1. Hg4Mg6SeSTe8 in Pm: LAK theoretical band gap 0.81 eV
2. CuAuSrSi2(1 0 0) surface in I-4m2, 6.4 Å thick layer: HSE06 theoretical band gap 0.00 eV
3. WTa2(0 0 1) surface in I4/mmm, 4.9 Å thick layer: HSE06 theoretical band gap 0.00 eV
4. Ti5Se4 in I4/m: LDA theoretical band gap 0.00 eV
5. Sc2Te3(10-10) surface in R-3, 8.1 Å thick layer: HSE06 theoretical band gap 1.11 eV
6. SnSiCo6Ge4 in P6/mmm: HSE06 theoretical band gap 0.00 eV
7. Au2Rb4O(0 1 0) surface in C2/m, 8.7 Å thick layer: HISS+SOC theoretical band gap 1.90 eV
8. Al3Ir(0 1 0) surface in Pnma, 11.5 Å thick layer: HSE06 theoretical band gap 0.00 eV
9. KCuSiC in P4mm: HSE06 theoretical band gap 1.15 eV
10. Zn4Cd2Mg2Te5Se3 in Pm: HSE06 theoretical band gap 1.72 eV
11. Pt2Ni2Rh in C2/m: MVS theoretical band gap 0.00 eV
12. MgPSe3 in R-3: HSEsol theoretical band gap 3.00 eV
13. ScY5SiSe3S2 in Cm: LDA theoretical band gap 0.00 eV
14. Sn3VSSe7 in Pm, ultrathin sheet, 1L: HSE06+D3(BJ) theoretical band gap 0.50 eV
15. Rh6Al2B in Fm-3m, (111) surface, 18.0 Å film: HSE06 theoretical band gap 0.00 eV
16. CoIrTi4(1 1 0) surface in P4/mmm, 8.5 Å thick layer: PBEsol+DMFT theoretical band gap 0.00 eV